SnIn3Ag3Sb [Pm], biaxial ε∥ = +2.4%, (010) plane by PBE (remark: doubtful) => electronic DOS in a window of about ±0.2 eV centered on the Fermi energy 0.382 states/eV per atom, strain energy per atom 2.936 meV/atom
SnTiSe4 [P2/m], biaxial ε∥ = -2%, (100) plane by LDA => electronic DOS in a window of about ±0.2 eV centered on the Fermi energy 0.279 states/eV per atom, strain energy per atom 5.426 meV/atom, mean in-plane stress (negative in compression) -2.073 GPa
Nb2TaCN2 [Immm] by SCAN => electronic DOS in a window of about ±0.2 eV centered on the Fermi energy 0.424 states/eV per atom
SnCaLi [P-6m2] by WC => electronic DOS in a window of about ±0.2 eV centered on the Fermi energy 0.415 states/eV per atom
TiNbSr2O6 [P4/mmm], +1% (001) biaxial strain, out-of-plane dimension fixed by PBEsol => electronic DOS in a window of about ±0.2 eV centered on the Fermi energy 0.215 states/eV per atom, strain energy per atom 3.353 meV/atom, mean in-plane stress (negative in compression) 4.305 GPa
ordered In0.5Ga0.5P0.5Sb0.5 [P3m1], +2% (0001) biaxial strain, out-of-plane dimension fixed by PBEsol => electronic DOS in a window of about ±0.2 eV centered on the Fermi energy 0.145 states/eV per atom, strain energy per atom 7.382 meV/atom, mean in-plane stress (negative in compression) 2.183 GPa
RuCu [P-6m2] by PBE => electronic DOS in a window of about ±0.2 eV centered on the Fermi energy 1.278 states/eV per atom, average Fermi velocity 3.566 10⁵ m/s
PbSiCSn [R3m], +2.25% shear strain between [1-100] and [0001] by rVV10 => electronic DOS in a window of about ±0.2 eV centered on the Fermi energy 0.391 states/eV per atom, average Fermi velocity 7.611 10⁵ m/s, strain energy per atom -0.016 meV/atom, tangential stress -0.016 GPa